crystal & symmetry & functional & remark & enthalpy of formation [eV/atom] \\
\hline
Ti$_2$CuAl$_3$ & Cmmm & HSE06 & - & -0.43 \\
HfCu$_2$ & I4/mmm & LDA+SOC & doubtful: it includes the strain energy of another functional's geometry & -0.12 \\
TiHf$_2$B$_6$ & P6/mmm & PET-OMAD-S (machine-learned potential) & - & -1.06 \\
Hg$_3$ZnS$_2$Se$_2$ & Cmm2 & PET-OMAD-S (machine-learned potential) & - & -0.32 \\
TaWNb & Amm2 & SG4 & doubtful: it includes the strain energy of another functional's geometry & -0.04 \\
HfTiWSn & P4mm & PET-OMat-S (machine-learned potential) & - & -0.19 \\
V6RhSi & Pm-3 & PBEsol & - & -0.41 \\
NbIrP & P$\bar{6}$2m & LDA & - & -0.84 \\
CuAgZnSiS$_4$ & I$\bar{4}$ & rSCAN & doubtful: it includes the strain energy of another functional's geometry & -0.63 \\
TaW2NbP4 & P-6m2 & PBEsol+SOC & doubtful: it includes the strain energy of another functional's geometry & -0.76 \\
BaSrRu$_4$P$_4$ & Cmmm & MACE-MPA-0 (machine-learned potential) & - & -0.93 \\
W$_2$MoS$_5$Te & Cm & MS1 & doubtful: it includes the strain energy of another functional's geometry & -0.65 \\
TiCo$_2$ZnGe$_2$ & P$\bar{3}$m1 & r2SCAN & - & -0.20 \\
IrNiGeSi & Pmc2$_1$ & r2SCAN & - & -0.41 \\
NaRhTe$_2$ & P$\bar{3}$m1 & PBEsol & - & -0.58 \\
ordered BaZn$_{0.5}$Cd$_{0.5}$ & P4/mmm & mBEEF & - & -0.27 \\